Computed values

Formula & System & Functional & Remark & log10 of the relative uptake rate on Ru(0001) versus SiOCH at 150 °C & log10 of the relative uptake rate on Ru(0001) versus SiOCH at 250 °C & log10 of the relative uptake rate on Ru(0001) versus SiOCH at 350 °C \\
\hline
uncovered Ru(0001) compared with a SiOCH surrogate, methylated amorphous SiO$_2$ carrying 2.8 Si-bound CH$_3$ and 1.4 OH per nm² & initial uptake of dicarbonyl(cyclopentadienyl)(ethyl)ruthenium after the inhibitor acetic acid (100 Pa; a full layer wherever it stays), precursor supplied at 10 Pa & transition-state theory on optB88-vdW//r2SCAN+rVV10 (no better than guessing on published processes) & r2SCAN+rVV10 missed its lab check on sticking probabilities; first steps on ideal surfaces, not a film's selectivity; one patch of a glass that a learned potential made; the slab may have a lower form; this approach missed its lab check on selectivity; uptake on Ru(0001) is rough & -14.9 & -13.3 & -12.2 \\